crystal & case & method & remark & result \\
\hline
aqueous cleavage of the Sn-O bond of Sn(OH)3-OIn(OH)2(H2O) (a cluster model of an oxide of In, Ga, Zn or Sn, such as IGZO or ITO) by H2O2 (keeping its O-O bond) & with 3 extra explicit water molecules and 1 M etchant, route where the new group first attaches to the metal & r²SCAN-D4/SMD//B3LYP-D4 & this method missed its lab check; in ωB97M-V/SMD it lies below a neighboring minimum, so is no barrier from that side; includes the metal's uptake of water; the metal may hold too few waters; forms with a further bridge, which can be much lower, were left out & Gibbs energy of the second transition state relative to the separated reactants (H transfer, 25 °C) -109.8 kJ/mol \\
aqueous hydrolysis of the silicon–nitrogen bond by H2O in silicon nitride modeled as the SiF₃-NHSiH₃ cluster & microsolvated by 3 additional waters, in pure water, associative channel & r²SCAN-D4/SMD//B3LYP-D4 & this method missed its lab check; in ωB97M-V/SMD it lies below a neighboring minimum, so is no barrier from that side & Gibbs energy of the second transition state relative to the separated reactants (H transfer, 25 °C) -3.7 kJ/mol \\
H₃PO₄-induced Sn–N bond rupture in the oxidized tin nitride surface model Sn(OH)₃-NHSn(OH)₃ under aqueous conditions & with 3 extra explicit water molecules and 1 M etchant, route where the new group first attaches to the metal & r²SCAN-D4/SMD//B3LYP-D4 & this method missed its lab check; no saddle was found, so a constrained structure stands in for it; includes the metal's uptake of water; the metal may hold too few waters; forms with a further bridge, which can be much lower, were left out & Gibbs energy of the second transition state relative to the separated reactants (Sn-N breaks, 25 °C) -73.9 kJ/mol \\
aqueous Si-F bond hydrolysis in the halogen-etched Si model cluster SiH₂(SiH₃)-F & microsolvated by 3 additional waters, in pure water, associative channel & DLPNO-CCSD(T)/CBS//B3LYP-D4 plus ωB97M-V/SMD solvation & this method missed its lab check; in ωB97M-V/SMD it lies below a neighboring minimum, so is no barrier from that side & Gibbs energy of the second transition state relative to the separated reactants (2 H transfers, 25 °C) 81.0 kJ/mol; Gibbs energy of the third transition state relative to the separated reactants (Si-F breaks and 2 H transfers, 25 °C) 83.5 kJ/mol \\
aqueous etch step in which HF₂⁻ breaks the Si-O bond of the Sn-silicate cluster Si(OH)₃-OSn(OH)₃ & 3 additional explicit water molecules, 1 M etchant, associative mechanism & ωB97M-V/C-PCM//B3LYP-D4 & this method missed its lab check; in ωB97M-V/SMD it lies below a neighboring minimum, so is no barrier from that side; includes the metal's uptake of water; the metal may hold too few waters; forms with a further bridge, which can be much lower, were left out & Gibbs energy of the second transition state relative to the separated reactants (H transfer, 25 °C) -33.6 kJ/mol \\
aqueous cleavage of the Si-N bond of SiF3-NHSiH3 (a cluster model of silicon nitride) by water (helped by NH4⁺) & 3 additional explicit water molecules, 1 M etchant, associative mechanism & LC-ωPBE-D3(BJ)/SMD//B3LYP-D4 & this method missed its lab check; in ωB97M-V/SMD it lies below a neighboring minimum, so is no barrier from that side & Gibbs energy of the second transition state relative to the separated reactants (H transfer, 25 °C) 21.6 kJ/mol; Gibbs energy of the third transition state relative to the separated reactants (H transfer, 25 °C) 16.6 kJ/mol \\
the aqueous cleavage of the Si-N bond of SiF3-NH2 (a cluster model of silicon nitride) by acid hydrolysis with H3O⁺ & 3 further explicit waters, etchant at 1 mol/L, associative path & LC-ωPBE-D3(BJ)/SMD//B3LYP-D4 & this method missed its lab check; in ωB97M-V/SMD it lies below a neighboring minimum, so is no barrier from that side; probably too high, as the hydronium must stay beside the bond & Gibbs energy of the second transition state relative to the separated reactants (H transfer, 25 °C) 31.1 kJ/mol \\
Si-H oxidation of Si(OH)₂F-H by CH3COOOH(aq) & 3 additional explicit water molecules, 1 M etchant, stepwise oxidation & ωB97M-V/C-PCM//B3LYP-D4 & this method missed its lab check; probably too high, as this functional overestimates saddles with a long O-O bond & Gibbs energy of the second transition state relative to the separated reactants (H-O forms, Si-H breaks and O-O breaks, 25 °C) 103.6 kJ/mol \\